According to r²SCAN shifted to the HSE06 gap, monoclinic CsAu(NH3) (space group C2/c) has a computed optical absorption onset relative to Eg of 0.40 eV, a lowest photon energy with direct absorption coefficient α_dir ≥ 10 μm⁻¹ of 1.89 eV, an α at 589 nm (direct transitions only) of 17 per μm and a limiting efficiency of a 0.5-micrometre-thick solar cell based on the direct absorption spectrum of 23.8 %.
At the r²SCAN+U level, trigonal FeSnSbO6 (space group P-31c) shows a modulus of the Fe atomic spin moment with SO coupling of 4.10 μB.
At the r²SCAN level, tetragonal Ca2MgPd4Sn3 (space group P-4m2) shows an imaginary part of the interband dielectric function at 0.5 eV of 68, an imaginary part of the interband dielectric function at 0.75 eV of 44, an imaginary part of the interband dielectric function at 1 eV of 29, an imaginary part of the interband dielectric function at 1.25 eV of 21, an imaginary part of the interband dielectric function at 1.5 eV of 15 and an imaginary part of the interband dielectric function at 2 eV of 7.7.
At the HSE level, cubic Fr2LiPmI6 (space group Fm-3m) (remark: 4f levels left out) shows a computed direct gap Eg^dir of 3.91 eV, a computed band gap including spin-orbit coupling of 3.67 eV and a computed min. direct gap (incl. SOC) of 3.67 eV.
At the r²SCAN+rVV10 level, monoclinic Ca2InBiAs (space group P21/m) shows a C11 of 79.3 GPa, a C12 of 34.5 GPa, a C13 of 27.1 GPa, a C22 of 81.7 GPa, a C23 of 23.8 GPa and a C33 of 100 GPa.
At the r²SCAN level, hexagonal Sc3RhPd2Ga3 (space group P-62m) shows an imaginary part of the interband dielectric function at 3 eV of 15 and an imaginary part of the interband dielectric function at 5 eV of 8.1.
At the r²SCAN+U level, monoclinic Ba2Mn(HPO4)2(H2PO4)2 (space group P21/c) shows an E_f of -2.30 eV/atom.
At the r²SCAN+rVV10 level, monoclinic Sr4NCl5 (space group C2/m) shows a dNN(Sr–N) of 2.66 Å and a dNN(Sr–Cl) of 2.83 Å.